According to r2SCAN+rVV10, C₁₅H₁₂O₂S (space group P-1, triclinic) has an E_form of -0.08 eV per atom.
At the r2SCAN+rVV10 level, Cs₄RaCl₆ (space group R-3c, rhombohedral) shows an E_form of -2.45 eV per atom.
At the r2SCAN level, HfZr₂Ni₂Rh₂As₄ (space group Pm, monoclinic) shows an E_form of -0.88 eV per atom.
According to r2SCAN, CuMnS₂ (space group P-4m2, tetragonal) has an E_form of -0.69 eV per atom.
According to r2SCAN+rVV10, LaYPSe (space group R3m, rhombohedral) has an E_form of -2.09 eV per atom.
At the r2SCAN+rVV10 level, Na4La3CeS8 (space group R-3m) shows an E_form of -2.12 eV per atom.
According to r2SCAN+rVV10, RaAcCuTe₃ (space group Cmcm, orthorhombic) has an E_form of -1.48 eV per atom.
At the r2SCAN+rVV10 level, Ba₂SbTeSe₅ (space group Cmc2₁, orthorhombic) shows an E_form of -1.15 eV per atom.
At the r2SCAN level, Y₂Ir₄SnGe₃ (space group P-4m2, tetragonal) shows an E_form of -0.77 eV per atom.
At the r2SCAN+rVV10 level, GdYZr2Sb2 (space group I4mm) shows an E_form of -0.95 eV per atom.
According to r2SCAN+U, MgV₃O₇ (space group Pnma, orthorhombic) has an E_form of -2.57 eV per atom.
According to r2SCAN, Sc3Zr8 (space group C2/m) has an E_form of 0.06 eV per atom.
At the r2SCAN+rVV10 level, CaLaTe₂ (space group P4/mmm, tetragonal) shows an E_form of -1.85 eV per atom.
At the r2SCAN level, Mn₂Ni₉Ir (space group P4/mmm, tetragonal) shows an E_form of -0.13 eV per atom.
At the r2SCAN+rVV10 level, C₁₂H₁₄O₄S (space group P2₁, monoclinic) shows an E_form of -0.27 eV per atom.
According to r2SCAN+rVV10, Cs₃Ce₂PaSe₆ (space group C2/m, monoclinic) has an E_form of -1.86 eV per atom.
At the r2SCAN+rVV10 level, C₂₄H₂₈I₂N₄Pd (space group P-1, triclinic) shows an E_form of -0.06 eV per atom.
According to r2SCAN, Sr2PdGe3 (space group Fmmm) has an E_form of -0.75 eV per atom.
At the r2SCAN level, YSc₂Cu (space group Cmcm, orthorhombic) shows an E_form of -0.12 eV per atom.
According to r2SCAN, Zr₄Mo₂Sn₃C₃ (space group C2/c, monoclinic) has an E_form of -0.57 eV per atom.
At the r2SCAN level, Ta₅B₂As (space group I4/mcm, tetragonal) shows an E_form of -0.70 eV per atom.
At the r2SCAN+rVV10 level, TaWTeSe₃ (space group Pm, monoclinic) shows an E_form of -0.63 eV per atom.
At the r2SCAN+rVV10 level, RbTlIn₂Br₈ (space group I-4, tetragonal) shows an E_form of -1.16 eV per atom.
At the r2SCAN level, HfMoC₂ (space group R3m, rhombohedral) shows an E_form of -0.53 eV per atom.